Compound & Symmetry & Theory & Remark & Top optical phonon [cm-1] \\
\hline
Ag6 Ca3 Ga2 Sr1 & R3m & DFT (r2SCAN) & without LO-TO splitting & 186 \\